Calculated properties

YbSc2ZrS6 in C2/m
functional: r2SCAN+rVV10
ΔEf: -2.17 eV atom⁻¹

W17InAs2 in I4mm
functional: DFT-r2SCAN
ΔEf: 0.03 eV atom⁻¹

KNa7 in Fm-3m
functional: DFT-r2SCAN
ΔEf: 0.02 eV atom⁻¹

InGaS3 in R3m
functional: r2SCAN+rVV10
ΔEf: -0.78 eV atom⁻¹

Cu4Mg8Al3SiSe16 in Cmm2
functional: r2SCANh
ΔEf: -1.06 eV atom⁻¹

LiZr2N3 in Immm
functional: DFT-r2SCAN
ΔEf: -1.70 eV atom⁻¹

TlIn(BO3)2 in R32
functional: DFT-r2SCAN
ΔEf: -2.00 eV atom⁻¹

PbSbF7 in P21/c
functional: DFT-r2SCAN
ΔEf: -2.57 eV atom⁻¹

K3Ni2TaO6 in C2/m
functional: r2SCAN+U
ΔEf: -2.01 eV atom⁻¹

Ga3AlN4 in Cmc21
functional: DFT-HSE06
ΔEf: -0.79 eV atom⁻¹

AlNbN2 in P63/mmc
functional: r2SCANh
ΔEf: -1.43 eV atom⁻¹

ThPd5Cd2 in I4/mmm
functional: DFT-r2SCAN
ΔEf: -0.69 eV atom⁻¹